Simulation summary

compound, system, theory, "nearest-neighbour distance dNN of Sb (neighbour: N), charge -2 [angstrom]", "Sb off-site displacement, q = -2 [angstrom]"
hexagonal boron nitride, Sb_B, HSE06, 2.03, 1.12